First-principles data

solid Ga(C8H7F3NO2)3 (C8H7F3NO2 has SMILES Cc1nc(C=C([O-])C(F)(F)F)oc1C), molecular crystal, space group Pbca, 8 formula units per primitive cell, hypothetical packing copied from the Al analogue
functional: rev-vdW-DF2
crystal density: 1.680 g/cc
smallest lattice constant: 16.627 Å
median(a, b, c): 17.817 Å
greatest of the three unit-cell edge lengths: 18.365 Å

Tm-substituted m-phase HfO2 (P21/c) with a Tm cation fraction of 6.25% and a compensating O-vacancy fraction of 1.56%, fully relaxed, single Hf30Tm2O63 SQS
functional: r2SCAN+rVV10
theoretical density: 10.064 g/cc
effective polar-mode frequency: 343 cm-1